| formula | symmetry | theory | result |
|---|---|---|---|
| tetragonal Al₂ZnMn | I4/mmm | r²SCAN | total magnetic moment per atom 0.00 Bohr magnetons per atom |
| NpAuGa | P63/mmc | r²SCAN | Au–Ga nearest-neighbor distance 2.63 angstrom; Np–Au nearest-neighbor distance 3.20 angstrom |